First-principles data

TiMoGe2Si2 (space group Amm2) by r2SCAN+SOC → E_form -0.26 eV per atom
MgHgO2 (space group R-3m) by vdW-DF-C09 → average electron effective mass 0.42 m_0